Computed values

Task: estimate the r²SCAN result for an O atom (bonded to 4 Zn; 3.09 Å from the defect) at an O vacancy holding one H (charge +1; as H on metal; the missing O was bonded to 1 Ga and 3 Zn; nearest metals Ga at 1.7 Å, Zn at 2.0 Å, Zn at 2.3 Å, Zn at 2.4 Å and Zn at 3.4 Å) in amorphous Ga-Zn oxide (Ga:Zn = 1:5) (remark: such values missed their lab check; a learned potential made the glass; the sign means little, as η is near 1).
Answer: ¹⁷O quadrupolar coupling constant C_Q -1.33 MHz and η_Q 1